Calculated properties

An O atom (neighbours Zn at 2.05 Å (which has 4 O), In at 2.12 Å (5 O), In at 2.18 Å (3 O), In at 2.22 Å (6 O); 2.9 Å from the defect) at an O vacancy holding one H (charge 0; as H on metal; the missing O was bonded to 3 In and 1 Ga; nearest metals Ga at 1.9 Å, In at 2.3 Å, In at 2.5 Å, In at 2.8 Å and In at 2.9 Å) in low-density a-InGaZnO$_4$ (ρ = 5.53 g/cm³) was studied in LAK on r2SCAN geometries (remark: not checked against measurements; a learned potential made the glass; this form is never the stable one in HSE06), where its ¹⁷O isotropic hyperfine coupling constant equals -50.6 MHz, its smallest-magnitude principal value of the ¹⁷O hyperfine tensor equals -39.1 MHz, its ¹⁷O HFC tensor principal value of intermediate magnitude equals -39.3 MHz and its principal ¹⁷O hyperfine coupling constant of largest magnitude equals -73.3 MHz.